DFT results

We ran DFT (r2SCAN) on Si substituting for C close to the interface between SiO<sub>2</sub> and 4H-SiC(11-20) (0.5 Å into the 4H-SiC from interface 1, at a site bonded to 4 Si) (remark: one site in one model; the same calculation in HSE06 missed its lab check) and found that its (+2/0) charge transition level above the VBM of 4H-SiC is 0.39 eV.